Crystal, Space group, Method, Calculated Eg^dir [eV], Calculated band gap with SOC [eV]
FeIn2Te4, "I-4, tetragonal", HSE, 1.95, 1.60
Na8P2S, "C2/m, monoclinic", HSE, 1.16, 1.11
Li4BiMnO6, "C2, monoclinic", r2SCAN+U, 1.22, 1.08
NiHfF6, R-3, HSE, 6.62, 6.57